DFT results

W3Se5Te, sheet; PBEsol (remark: doubtful); ionisation energy 4.9 eV
Bi3SbTe6, sheet, +1.2% biaxial strain in its plane; PBE; ionisation energy 5.3 eV
SSeW, isolated sheet; WC (remark: doubtful); ionisation energy 5.2 eV
zirconium tin sulfide ZrSnS₄, isolated sheet, with the lattice vectors of ZrSnSe₄; PBEsol; ionisation energy 6.7 eV
NbWReS6, sheet; PBE; ionisation energy 5.7 eV
SSeZr, isolated sheet; PBE; ionisation energy 5.7 eV
Re₂S₃Se₃W, isolated sheet, both in-plane lattice constants changed by -1%; HSE06@PBE (remark: doubtful); ionisation energy 4.8 eV
SSe₅Sn₃, isolated sheet, both in-plane lattice constants changed by +1%; r2SCAN (remark: doubtful); ionisation energy 6.4 eV
WTeSe, sheet; PBE; ionisation energy 4.8 eV
BrPZn₂, isolated sheet; PBEsol+D3 (remark: doubtful); ionisation energy 4.4 eV
ordered SnS₀.₅Se₀.₅, isolated sheet; PBE0@PBE; ionisation energy 4.7 eV
GeSb2STe3, sheet, -1.6% uniaxial strain along a shortest lattice vector; PBEsol (remark: doubtful); ionisation energy 4.4 eV